- Ca2InSbN4 (space group Pmn21): HSE06 hybrid DFT lattice thermal conductivity along the a axis at room temperature from the Boltzmann transport equation with HSE06 23.38 W/m-K, phononic thermal conductivity κph parallel to the crystallographic b axis at room temperature from the BTE at the HSE06 level 12.65 W/m-K, κL,c (300 K, BTE, HSE06) 19.64 W/m-K, phonon mean free path at 50% cumulative lattice thermal conductivity at room temperature (BTE, HSE06) 94.4 nm, average lattice thermal conductivity without isotope scattering at room temperature from the Boltzmann transport equation using HSE06 18.78 W/m-K, relative contribution of four-phonon processes to the scattering of heat-carrying modes at room temperature, from the Boltzmann transport equation with HSE06 4.2 %
- orthorhombic ZnLa2O4 (space group Pnma, orthorhombic): HSE06 hybrid DFT lattice thermal conductivity along the a axis at room temperature from the Boltzmann transport equation with HSE06 3.58 W/m-K, phononic thermal conductivity κph parallel to the crystallographic b axis at room temperature from the BTE at the HSE06 level 4.34 W/m-K, κL,c (300 K, BTE, HSE06) 2.61 W/m-K, phonon mean free path at 50% cumulative lattice thermal conductivity at room temperature (BTE, HSE06) 53.7 nm, average lattice thermal conductivity without isotope scattering at room temperature from the Boltzmann transport equation using HSE06 3.52 W/m-K, relative contribution of four-phonon processes to the scattering of heat-carrying modes at room temperature, from the Boltzmann transport equation with HSE06 7.4 %
- orthorhombic AgGeON (space group Pmc2_1, orthorhombic): HSE06 hybrid DFT lattice thermal conductivity along the a axis at room temperature from the Boltzmann transport equation with HSE06 21.00 W/m-K, phononic thermal conductivity κph parallel to the crystallographic b axis at room temperature from the BTE at the HSE06 level 10.50 W/m-K, κL,c (300 K, BTE, HSE06) 14.24 W/m-K, phonon mean free path at 50% cumulative lattice thermal conductivity at room temperature (BTE, HSE06) 47.8 nm, average lattice thermal conductivity without isotope scattering at room temperature from the Boltzmann transport equation using HSE06 15.56 W/m-K, relative contribution of four-phonon processes to the scattering of heat-carrying modes at room temperature, from the Boltzmann transport equation with HSE06 13.8 %
- tetragonal CdCu2O4 (space group I4_1/a, tetragonal): HSE06 hybrid DFT lattice thermal conductivity along the a axis at room temperature from the Boltzmann transport equation with HSE06 6.14 W/m-K, phononic thermal conductivity κph parallel to the crystallographic b axis at room temperature from the BTE at the HSE06 level 6.14 W/m-K, κL,c (300 K, BTE, HSE06) 8.95 W/m-K, phonon mean free path at 50% cumulative lattice thermal conductivity at room temperature (BTE, HSE06) 32.3 nm, average lattice thermal conductivity without isotope scattering at room temperature from the Boltzmann transport equation using HSE06 7.16 W/m-K, relative contribution of four-phonon processes to the scattering of heat-carrying modes at room temperature, from the Boltzmann transport equation with HSE06 7.0 %
- trigonal PbBaTeO6 (space group P312, trigonal): HSE06 hybrid DFT lattice thermal conductivity along the a axis at room temperature from the Boltzmann transport equation with HSE06 5.11 W/m-K, phononic thermal conductivity κph parallel to the crystallographic b axis at room temperature from the BTE at the HSE06 level 5.11 W/m-K, κL,c (300 K, BTE, HSE06) 2.84 W/m-K, phonon mean free path at 50% cumulative lattice thermal conductivity at room temperature (BTE, HSE06) 30.6 nm, average lattice thermal conductivity without isotope scattering at room temperature from the Boltzmann transport equation using HSE06 4.38 W/m-K, relative contribution of four-phonon processes to the scattering of heat-carrying modes at room temperature, from the Boltzmann transport equation with HSE06 8.3 %
- cubic La4Ge3 (space group I-43d, cubic): HSE06 hybrid DFT (remark: without scattering by electrons) lattice thermal conductivity along the a axis at room temperature from the Boltzmann transport equation with HSE06 2.03 W/m-K, phononic thermal conductivity κph parallel to the crystallographic b axis at room temperature from the BTE at the HSE06 level 2.03 W/m-K, κL,c (300 K, BTE, HSE06) 2.03 W/m-K, average lattice thermal conductivity without isotope scattering at room temperature from the Boltzmann transport equation using HSE06 2.05 W/m-K, lattice thermal conductivity (LTC) along the highest-LTC direction, HSE06-BTE, 300 K 2.03 W/m-K
- orthorhombic HfC2N4 (space group Pbcn, orthorhombic): HSE06 hybrid DFT lattice thermal conductivity along the a axis at room temperature from the Boltzmann transport equation with HSE06 2.95 W/m-K, phononic thermal conductivity κph parallel to the crystallographic b axis at room temperature from the BTE at the HSE06 level 1.80 W/m-K, κL,c (300 K, BTE, HSE06) 1.94 W/m-K, phonon mean free path at 50% cumulative lattice thermal conductivity at room temperature (BTE, HSE06) 18.7 nm, average lattice thermal conductivity without isotope scattering at room temperature from the Boltzmann transport equation using HSE06 2.24 W/m-K, relative contribution of four-phonon processes to the scattering of heat-carrying modes at room temperature, from the Boltzmann transport equation with HSE06 30.4 %
- orthorhombic Sn2InNa (space group P2_12_12_1, orthorhombic): HSE06 hybrid DFT lattice thermal conductivity along the a axis at room temperature from the Boltzmann transport equation with HSE06 1.08 W/m-K, phononic thermal conductivity κph parallel to the crystallographic b axis at room temperature from the BTE at the HSE06 level 0.77 W/m-K, κL,c (300 K, BTE, HSE06) 0.83 W/m-K, phonon mean free path at 50% cumulative lattice thermal conductivity at room temperature (BTE, HSE06) 30.9 nm, average lattice thermal conductivity without isotope scattering at room temperature from the Boltzmann transport equation using HSE06 0.90 W/m-K, relative contribution of four-phonon processes to the scattering of heat-carrying modes at room temperature, from the Boltzmann transport equation with HSE06 13.4 %